amorphous InZnO_x (In/Zn = 1/2), Zn atom (bonded to 4 O; 2.69 Å from the defect) at interstitial H (charge +1; as a hydroxyl; nearest metals Zn at 2.4 Å, Zn at 2.5 Å, Zn at 2.6 Å, Zn at 2.7 Å and In at 2.7 Å) / HSE06 on r²SCAN geometries (remark: such values missed their lab check; a learned potential made the glass) / nuclear quadrupole coupling constant C_Q of ⁶⁷Zn 21.0 MHz
amorphous InZnO_x (In/Zn = 1/5), Zn atom (bonded to 4 O at 1.95 to 2.10 Å), defect-free, melt-quenched sample 6 / r2SCAN (remark: such values missed their lab check; a learned potential made the glass; the sign means little, as η is near 1) / nuclear quadrupole coupling constant C_Q of ⁶⁷Zn 16.5 MHz / quadrupolar asymmetry 0.92
amorphous GaZnO_x (Ga/Zn = 1/5), Zn atom (with a share of the trapped electrons; neighbours O at 1.98, 2.07 and 2.09 Å; nearest metal Zn at 2.54 Å; 1.74 Å from the defect) at an O vacancy (charge 0; the missing O was bonded to 4 Zn; nearest metals Zn at 1.3 Å, Zn at 1.7 Å, Zn at 1.8 Å, Zn at 2.9 Å and Zn at 3.5 Å) / HSE06 on r²SCAN geometries (remark: such values missed their lab check; a learned potential made the glass) / nuclear quadrupole coupling constant C_Q of ⁶⁷Zn 15.9 MHz / quadrupolar asymmetry 0.75
amorphous In-Ga-Zn oxide (In:Ga:Zn = 1:3:6), Zn atom (bonded to 4 O; 3.72 Å from the defect) at an O vacancy holding one H (charge -1; as H on metal; the missing O was bonded to 1 Ga and 3 Zn; nearest metals Zn at 1.5 Å, Ga at 1.7 Å, Zn at 2.0 Å, Zn at 2.3 Å and Ga at 3.5 Å) / LAK on r²SCAN geometries (remark: such values missed their lab check; a learned potential made the glass; metals trap two of the electrons, and in HSE06 such forms are almost never as stable as charge +1) / nuclear quadrupole coupling constant C_Q of ⁶⁷Zn 25.7 MHz